Simulation summary

PBEsol run on Al1 Mo2 Rh1 (I4/mmm, no. 139) finished: resistivity times mean free path, ρλ (in the basal plane) = 7.423 10⁻¹⁶ Ω m², resistivity times mean free path, ρλ (along c) = 10.37 10⁻¹⁶ Ω m²
r2SCAN run on Ir1 Rh1 Ta1 Zn1 (I-4m2, no. 119) finished: resistivity times mean free path, ρλ (in the basal plane) = 50.00 10⁻¹⁶ Ω m², resistivity times mean free path, ρλ (along c) = 5.584 10⁻¹⁶ Ω m²
r2SCAN run on W2RhCu (I4/mmm) finished: resistivity times mean free path, ρλ (in the basal plane) = 6.273 10⁻¹⁶ Ω m², resistivity times mean free path, ρλ (along c) = 11.44 10⁻¹⁶ Ω m²
PBEsol run on Hf3ON (R3m) finished: resistivity times mean free path, ρλ (in the basal plane) = 18.51 10⁻¹⁶ Ω m², resistivity times mean free path, ρλ (along c) = 7.850 10⁻¹⁶ Ω m², Poisson's ratio (Hill average) = 0.290, longitudinal speed of sound in a polycrystal = 5.009 km/s, transverse speed of sound in a polycrystal = 2.724 km/s, elastic Debye temperature = 378.6 K
PBEsol run on Ir1 V1 (I41/amd, no. 141) finished: resistivity times mean free path, ρλ (in the basal plane) = 8.305 10⁻¹⁶ Ω m², resistivity times mean free path, ρλ (along c) = 6.662 10⁻¹⁶ Ω m²
PBEsol run on Ag1 Ca1 Mg1 (I4mm, no. 107) finished: resistivity times mean free path, ρλ (in the basal plane) = 13.73 10⁻¹⁶ Ω m², resistivity times mean free path, ρλ (along c) = 13.76 10⁻¹⁶ Ω m², Poisson's ratio (Hill average) = 0.285, longitudinal speed of sound in a polycrystal = 4.108 km/s, transverse speed of sound in a polycrystal = 2.252 km/s, elastic Debye temperature = 260.4 K
r2SCAN run on HfTa2 (P-6m2), on the lattice of HfZr2 finished: resistivity times mean free path, ρλ (in the basal plane) = 8.809 10⁻¹⁶ Ω m², resistivity times mean free path, ρλ (along c) = 18.41 10⁻¹⁶ Ω m²
r2SCAN run on Hf2 Sn1 (I4/mmm, no. 139) finished: resistivity times mean free path, ρλ (in the basal plane) = 43.37 10⁻¹⁶ Ω m², resistivity times mean free path, ρλ (along c) = 22.86 10⁻¹⁶ Ω m²
r2SCAN run on Cd1 Pt1 Sc1 (I4mm, no. 107), on the lattice of ScPtAu finished: resistivity times mean free path, ρλ (in the basal plane) = 15.26 10⁻¹⁶ Ω m², resistivity times mean free path, ρλ (along c) = 42.01 10⁻¹⁶ Ω m²
r2SCAN run on Cu2 Sb1 Sn1 (R-3m, no. 166), on the lattice of Au2SnSb finished: resistivity times mean free path, ρλ (in the basal plane) = 8.622 10⁻¹⁶ Ω m², resistivity times mean free path, ρλ (along c) = 14.14 10⁻¹⁶ Ω m²
PBEsol run on Mo2 Ti1 (P4/nmm, no. 129) finished: resistivity times mean free path, ρλ (in the basal plane) = 6.405 10⁻¹⁶ Ω m², resistivity times mean free path, ρλ (along c) = 13.45 10⁻¹⁶ Ω m², Poisson's ratio (Hill average) = 0.310, longitudinal speed of sound in a polycrystal = 6.118 km/s, transverse speed of sound in a polycrystal = 3.208 km/s, elastic Debye temperature = 427.9 K
r2SCAN run on Ga1 Zn2 Zr1 (P4/mmm, no. 123) finished: resistivity times mean free path, ρλ (in the basal plane) = 14.34 10⁻¹⁶ Ω m², resistivity times mean free path, ρλ (along c) = 19.07 10⁻¹⁶ Ω m²
SOGGA run on LaScS2 (R-3m) finished: resistivity times mean free path, ρλ (in the basal plane) = 13.74 10⁻¹⁶ Ω m², resistivity times mean free path, ρλ (along c) = 11.50 10⁻¹⁶ Ω m²
r2SCAN run on Cu1 Lu1 Ni1 Zn1 (R3m, no. 160) finished: resistivity times mean free path, ρλ (in the basal plane) = 7.929 10⁻¹⁶ Ω m², resistivity times mean free path, ρλ (along c) = 16.33 10⁻¹⁶ Ω m²
PBEsol run on B1 La1 Ni1 Rh2 (P4/mmm, no. 123), on the lattice of ScRh2NiB finished: resistivity times mean free path, ρλ (in the basal plane) = 27.62 10⁻¹⁶ Ω m², resistivity times mean free path, ρλ (along c) = 49.13 10⁻¹⁶ Ω m²
PBEsol run on Pt1 Rh1 (P4/nmm, no. 129) finished: resistivity times mean free path, ρλ (in the basal plane) = 3.921 10⁻¹⁶ Ω m², resistivity times mean free path, ρλ (along c) = 5.480 10⁻¹⁶ Ω m²
PBEsol run on Zr2AlN (R-3m) finished: resistivity times mean free path, ρλ (in the basal plane) = 17.91 10⁻¹⁶ Ω m², resistivity times mean free path, ρλ (along c) = 16.01 10⁻¹⁶ Ω m²
PBEsol run on VPdSi2 (P4/mmm) finished: resistivity times mean free path, ρλ (in the basal plane) = 7.230 10⁻¹⁶ Ω m², resistivity times mean free path, ρλ (along c) = 10.02 10⁻¹⁶ Ω m²
r2SCAN run on Ti2 W1 Zr1 (P4/mmm, no. 123) finished: resistivity times mean free path, ρλ (in the basal plane) = 5.662 10⁻¹⁶ Ω m², resistivity times mean free path, ρλ (along c) = 11.62 10⁻¹⁶ Ω m²
r2SCAN run on YPtAs (P-6m2) finished: resistivity times mean free path, ρλ (in the basal plane) = 24.06 10⁻¹⁶ Ω m², resistivity times mean free path, ρλ (along c) = 14.80 10⁻¹⁶ Ω m²
r2SCAN run on Ru1 Ta2 (I4/mmm, no. 139) finished: resistivity times mean free path, ρλ (in the basal plane) = 7.711 10⁻¹⁶ Ω m², resistivity times mean free path, ρλ (along c) = 11.72 10⁻¹⁶ Ω m²
r2SCAN run on Ag1 Au1 Cu2 (I4/mmm, no. 139) finished: resistivity times mean free path, ρλ (in the basal plane) = 8.311 10⁻¹⁶ Ω m², resistivity times mean free path, ρλ (along c) = 8.243 10⁻¹⁶ Ω m²
LDA run on Ca1 N2 Ta1 (R-3m, no. 166) finished: resistivity times mean free path, ρλ (in the basal plane) = 9.394 10⁻¹⁶ Ω m², resistivity times mean free path, ρλ (along c) = 18.05 10⁻¹⁶ Ω m²
AM05 run on Au1 Ge1 (P63/mmc, no. 194) finished: resistivity times mean free path, ρλ (in the basal plane) = 9.514 10⁻¹⁶ Ω m², resistivity times mean free path, ρλ (along c) = 10.88 10⁻¹⁶ Ω m²